* Na2Fe(CO3)2 (space group P-1): r2SCAN+U energy of formation -1.8 eV/atom
* Mn4Pt4B (space group P4/mmm): r2SCAN energy of formation -0.5 eV/atom